Calculated properties

Compound; Space group; Method; Remark; top zone-centre optical mode [cm⁻¹]
Rb2CdSe2O6; R-3m; DFT (PBEsol); without LO-TO splitting; 790
CuZn3O4; Imm2; SevenNet-0 (machine-learned potential); "doubtful: it relaxed to a cell whose proportions differ from the given one's by over 8%; without LO-TO splitting"; 507